{"formula": "RhAl", "sg": "Pm-3m", "case": "off-center O on Rh's site", "xc": "r²SCAN + defect scattering theory", "remark": "not checked against measurements", "dρ_0/dc (c → 0) [μΩ cm per at.%]": 18.4}
{"formula": "nickel monosilicide", "sg": "Pnma", "case": "palladium substitutional on silicon (PdSi)", "xc": "LAK + defect scattering theory", "remark": "not checked against measurements", "direction-averaged residual resistivity per atomic percent in the dilute limit [μΩ cm per at.%]": 12.9}